Calculated properties

formula & symmetry & theory & B_0 [GPa] \\
\hline
Ge7V3O20 & Cmmm & r2SCAN+U & 256 \\